Calculated properties

CoFe7 in I4/mmm, (1 0 0) face, 4.0 Å thin film by r²SCAN → surface energy 2.56 J/m²
NbTa2HfC4 in R3m, (11-20) face, 6.3 Å thin film by PET-OMAD-S (machine-learned potential) → surface energy 3.55 J/m²
Ni2CoMoSi5 in Imm2, (0 1 0) face, 5.7 Å thin film by HSE06 (remark: doubtful: it includes the strain energy of another functional's geometry) → surface energy 1.80 J/m²
Pt2PdIn4 in R-3m, (10-11) surface, 10.8 Å film by HSE06 (remark: doubtful: it includes the strain energy of another functional's geometry) → surface energy 0.75 J/m²
Al2CoRu2 in I4/mmm, (0 0 1) face, 14.0 Å thin film by PET-OMat-S (machine-learned potential) → surface energy 1.24 J/m²
TaMoSi in P-62m, (10-10) surface, 6.0 Å film by rev-vdW-DF2 (remark: doubtful: it includes the strain energy of another functional's geometry) → surface energy 2.99 J/m²
SnHf6C in R-3, (11-20) face, 12.7 Å thin film by PBEsol → surface energy 2.05 J/m²
SnCa3Se4 in P4/mmm, (1 1 0) face, 14.7 Å thin film by HSE03 (remark: doubtful: it includes the strain energy of another functional's geometry) → surface energy 0.34 J/m²
CuGe2As3 in Imm2, (1 0 0) face, 5.9 Å thin film by LDA → surface energy 0.77 J/m²
ordered Zr0.5Ti1.5Ge in I4mm, (1 0 0) face, 7.4 Å thin film by PBEsol → surface energy 2.24 J/m²
Zn2IrMg2 in C2/c, (0 0 1) face, 9.9 Å thin film by r²SCAN → surface energy 1.26 J/m²
CaYTeSe in R3m, (11-20) surface, 8.4 Å film by r²SCAN → surface energy 0.82 J/m²
AlCr in Imma, (1 1 0) face, 11.0 Å thin film by MACE-MPA-0 (machine-learned potential) → surface energy 2.01 J/m²
ScBa2O4 in I4/mmm, (1 0 0) face, 4.1 Å thin film by PBEsol → surface energy 0.70 J/m²
Sc2S3 in R-3c, (10-10) face, 3.7 Å thin film by HSE06 → surface energy 0.45 J/m²
Pt3Rh in R-3m, (10-10) face, 7.9 Å thin film by SevenNet-l3i5 (machine-learned potential) → surface energy 1.34 J/m²
Cd5S4Se in R-3m, (11-20) surface, 5.8 Å film by r2SCAN+D4 → surface energy 0.98 J/m²
TcCs2Br6 in Fm-3m, (1 1 0) face, 3.7 Å thin film by r2SCAN+SOC (remark: doubtful: it includes the strain energy of another functional's geometry) → surface energy 0.14 J/m²
ZnO in Pnma, (1 0 0) face, 19.8 Å thin film by r²SCAN → surface energy 0.90 J/m²
La3Si2C2 in I4/mmm, (1 0 0) face, 3.8 Å thin film by PBEsol → surface energy 1.11 J/m²
ScTiCu4Al2 in I41/amd, (110) surface, 4.3 Å film by HSE06 (remark: doubtful: it includes the strain energy of another functional's geometry) → surface energy 1.75 J/m²
LiC2HO2 in P-1, (010) surface, 9.4 Å film by LDA (remark: doubtful: it includes the strain energy of another functional's geometry) → surface energy 0.35 J/m²
Sn2Pb3Se2Te3 in C2/m, (1 0 0) face, 12.7 Å thin film by SCAN+rVV10 (remark: doubtful: it includes the strain energy of another functional's geometry) → surface energy 0.45 J/m²
NiPd2 in I4/mmm, (0 0 1) face, 5.4 Å thin film by PBEsol → surface energy 1.80 J/m²